DFT results

Q: What does r2SCAN give for the (001) surface plane of AgAl (space group P2_1/m, No. 11) (13.3 Å thick)?
A: The γ_surf is 0.99 J/m2.

Task: estimate the PET-OMat-S (machine-learned potential) result for YCu2As2 (space group P-3m1).
Answer: G_VRH 31.65 GPa, aggregate Young's modulus Y (VRH) 84.88 GPa, elastic constant C11 145.8 GPa, elastic constant C12 60.30 GPa, elastic constant C13 62.34 GPa and elastic constant C33 138.0 GPa

Task: estimate the r2SCAN result for the (11-20) surface plane of LaAgPb (space group P6_3mc, No. 186) (4.9 Å thick).
Answer: valence band maximum below the vacuum level 3.89 eV

Task: estimate the PBEsol result for the (101) surface plane of TlSe-type KInS2 (12.6 Å thick).
Answer: valence band maximum below the vacuum level 4.67 eV

Task: estimate the PBEsol+DMFT result for YNi2Sb2 (space group P4/nmm).
Answer: highest long-lived on-site d-electron moment in the paramagnetic (PM) phase 0.053 μB, largest instantaneous d-shell magnetic moment 0.942 μB and quasiparticle mass enhancement 1.175

Task: estimate the HSE06 result for Ba3CaMg2 (space group P4/mmm, No. 123).
Answer: calculated band gap 0.00 eV

Q: What does WC give for the (010) surface plane of Mg2MnGaN4 (space group Pmn2_1, No. 31) (11.4 Å thick) (remark: doubtful: it includes the strain energy of another functional's geometry)?
A: The γ_surf is 1.39 J/m2.

Q: What does r²SCAN+SOC give for the (010) surface of Ti4TaRu (space group C2/m) (11.1 Å film)?
A: The γ_surf is 2.21 J/m2.

Task: estimate the HSE06 result for Ca5MgSe6 (space group P-62m, No. 189).
Answer: calculated band gap 3.20 eV

Task: estimate the PBEsol result for Au12In3Bi (space group Amm2, No. 38).
Answer: N(E) within ~0.4 eV of E_F 0.283 states/eV per atom

Task: estimate the HISS result for Zr on the Y site in Y2IrNi (space group Fm-3m, No. 225) (site fraction 1/16).
Answer: N(E) within ~0.4 eV of E_F 0.409 states/eV per atom

Q: What does HSE06 give for Te on the Sb site (site 3 of 4) in Ga8As3Sb5 (space group Amm2, No. 38) (site fraction 1/10)?
A: The calculated largest gap near E_F is 0.546 eV and the calculated occupied-unoccupied gap is 0.000 eV.